Simulation summary

Task: estimate the WC result for tetragonal ZnCdO2 (P-4m2) (remark: doubtful: it includes the strain energy of another functional's geometry).
Answer: alloy formation enthalpy from the F-43m parent compounds ZnO and CdO 19.98 meV/atom

Task: estimate the DFT-HSE06 result for cubic Zn3CdO4 (P-43m) (remark: doubtful: it includes the strain energy of another functional's geometry).
Answer: alloy formation enthalpy from the F-43m parent compounds ZnO and CdO 24.08 meV/atom